compound	space group	method	result
RbFeS2	Immm	r2SCAN+rVV10	electron density-of-states effective mass 9.1 m₀; effective DOS Nc (T = 300 K) 6.9e+20 cm⁻³; energy distance to the next-lowest conduction band with the same spin orientation 0.01 eV; effective mass of holes 1.2 m₀; hole density-of-states effective mass 2.6 m₀; effective density of states for holes at room temperature 1.1e+20 cm⁻³
Ca11Si4O18S	I4/mmm	r²SCAN	electron density-of-states effective mass 0.48 m₀; effective DOS Nc (T = 300 K) 8.2e+18 cm⁻³; energy of the next conduction band above the lowest one 1.08 eV; effective mass of holes 1.5 m₀; hole density-of-states effective mass 5.9 m₀; effective density of states for holes at room temperature 3.6e+20 cm⁻³
C12H11N3O2	P-1	r2SCAN+rVV10	electron density-of-states effective mass 6.6 m₀; effective DOS Nc (T = 300 K) 4.2e+20 cm⁻³; energy of the next conduction band above the lowest one 0.08 eV; effective mass of holes 18 m₀; hole density-of-states effective mass 12 m₀; effective density of states for holes at room temperature 1.1e+21 cm⁻³
CdK2RbCl5	Immm	r2SCAN+rVV10	electron density-of-states effective mass 0.52 m₀; effective DOS Nc (T = 300 K) 9.5e+18 cm⁻³; energy of the next conduction band above the lowest one 1.42 eV; effective mass of holes 1.7 m₀; hole density-of-states effective mass 9.0 m₀; effective density of states for holes at room temperature 6.8e+20 cm⁻³
CrSrF4	C2/c	r2SCAN+U	electron density-of-states effective mass 9.9 m₀; effective DOS Nc (T = 300 K) 7.8e+20 cm⁻³; energy distance to the next-lowest conduction band with the same spin orientation 0.00 eV; absolute energy difference between the majority- and minority-spin conduction band edges 0.27 eV; effective mass of holes 16 m₀; hole density-of-states effective mass 9.0 m₀
PaMnTlO6	P312	r²SCAN	electron density-of-states effective mass 8.0 m₀; effective DOS Nc (T = 300 K) 5.7e+20 cm⁻³; energy distance to the next-lowest conduction band with the same spin orientation 0.00 eV; effective mass of holes 4.4 m₀; hole density-of-states effective mass 9.8 m₀; effective density of states for holes at room temperature 7.7e+20 cm⁻³
rhombohedral Ca3SiO5	-	r²SCAN	electron density-of-states effective mass 0.53 m₀; effective DOS Nc (T = 300 K) 9.7e+18 cm⁻³; energy of the next conduction band above the lowest one 1.28 eV; effective mass of holes 3.6 m₀; hole density-of-states effective mass 4.7 m₀; effective density of states for holes at room temperature 2.6e+20 cm⁻³
Ca6N3IF2	P-3m1	r²SCAN	electron density-of-states effective mass 0.48 m₀; effective DOS Nc (T = 300 K) 8.5e+18 cm⁻³; energy of the next conduction band above the lowest one 0.38 eV; effective mass of holes 1.1 m₀; hole density-of-states effective mass 2.2 m₀; effective density of states for holes at room temperature 8.1e+19 cm⁻³
C2H3AgN4	C2/c	r2SCAN+rVV10	electron density-of-states effective mass 1.8 m₀; effective DOS Nc (T = 300 K) 6e+19 cm⁻³; energy of the next conduction band above the lowest one 0.58 eV; effective mass of holes 2.9 m₀; hole density-of-states effective mass 6.9 m₀; effective density of states for holes at room temperature 4.6e+20 cm⁻³
CsPb2BiBr8	P2/m	r2SCAN+rVV10	electron density-of-states effective mass 2.5 m₀; effective DOS Nc (T = 300 K) 1e+20 cm⁻³; energy of the next conduction band above the lowest one 0.14 eV; effective mass of holes 0.98 m₀; hole density-of-states effective mass 0.96 m₀; effective density of states for holes at room temperature 2.4e+19 cm⁻³
Np2LaK3Te6	C2/m	r2SCAN+rVV10	electron density-of-states effective mass 0.92 m₀; effective DOS Nc (T = 300 K) 2.2e+19 cm⁻³; energy distance to the next-lowest conduction band with the same spin orientation 0.07 eV; absolute energy difference between the majority- and minority-spin conduction band edges 0.30 eV; effective mass of holes 0.88 m₀; hole density-of-states effective mass 0.63 m₀
TaScLa2O7	Imma	r²SCAN	electron density-of-states effective mass 4.1 m₀; effective DOS Nc (T = 300 K) 2.1e+20 cm⁻³; energy of the next conduction band above the lowest one 0.00 eV; effective mass of holes 1.8 m₀; hole density-of-states effective mass 2.5 m₀; effective density of states for holes at room temperature 9.9e+19 cm⁻³